We ran r2SCAN+U on monoclinic BiCo<sub>3</sub>O<sub>8</sub> [P2<sub>1</sub>, no. 4] and found that its energy offset ΔE to the next same-spin valence band is 0.01 eV.
We ran r2SCAN on trigonal BaAlOsO<sub>6</sub> [P312, no. 149] and found that its energy offset ΔE to the next same-spin valence band is 1.45 eV.
We ran r2SCAN+U on BaFeSi4O10 [P21212] and found that its energy offset ΔE to the next same-spin valence band is 0.00 eV and its depth of the opposite-spin valence-band top below the VBM is 0.52 eV.
When Ra₂PuN₃ [Cmcm] is calculated with r2SCAN, the energy offset ΔE to the next same-spin valence band is 0.08 eV.
We ran r2SCAN on tetragonal Na<sub>5</sub>CoO<sub>2</sub>Te [P4/mmm, no. 123] and found that its energy offset ΔE to the next same-spin valence band is 0.00 eV.
When monoclinic K<sub>2</sub>Ag<sub>2</sub>TeO<sub>6</sub> [C2/m, no. 12] is calculated with r2SCAN, the energy offset ΔE to the next same-spin valence band is 0.02 eV.
When monoclinic TlCo<sub>2</sub>SbCl<sub>8</sub> [C2/m, no. 12] is calculated with r2SCAN+U+rVV10, the energy offset ΔE to the next same-spin valence band is 0.16 eV.
When Ba2Cu(AsO4)2 [C2/m] is calculated with r2SCAN, the energy offset ΔE to the next same-spin valence band is 0.51 eV.